{"formula": "La3SiSb", "sg": "Cmmm", "xc": "r2SCAN+rVV10", "V/N [Å³ per atom]": 30.7}
{"formula": "Mn3FeS6", "sg": "R-3", "xc": "r2SCAN", "average voltage vs. Li down to 0.05 V [V]": 1.56, "specific capacity Q for Li at potentials ≥ 0.05 V [mAh/g]": 779, "volume change on Li uptake down to 0.05 V [%]": 88}